With r2SCAN+rVV10, we obtain for the band of the torsion of OH bonded to Si (the lower in wavenumber of 2 such; one mode per cell) at the reacting site after the step O-SiMe3* + SiH2(NEt2)2 → O-SiH2(NEt2)* + SiMe3(NEt2) (earlier: SiMe3(NMe2) binds at O-H and loses NMe2 as HNMe2) on α-cristobalite SiO2(101) surface with 4.9 single silanol groups per nm² (lateral cell size 1.6 nm²) (remark: not checked against measurements; the product may have lower forms) an integrated IR absorption intensity per cell, polarised along the surface normal of 0.1 km/mol.